Computed values

Task: estimate the r²SCAN result for La5PtAu2 [Pbam].
Answer: imaginary part of the interband dielectric function at 0.5 eV 108, imaginary part of the interband dielectric function at 0.75 eV 64, imaginary part of the interband dielectric function at 1 eV 43, imaginary part of the interband dielectric function at 1.25 eV 31, imaginary part of the interband dielectric function at 1.5 eV 26 and imaginary part of the interband dielectric function at 2 eV 15

Q: What does r²SCAN give for BaAg3Sn [Imma]?
A: The imaginary part of the interband dielectric function at 0.5 eV is 27, the imaginary part of the interband dielectric function at 0.75 eV is 34, the imaginary part of the interband dielectric function at 1 eV is 38, the imaginary part of the interband dielectric function at 1.25 eV is 26, the imaginary part of the interband dielectric function at 1.5 eV is 19 and the imaginary part of the interband dielectric function at 2 eV is 12.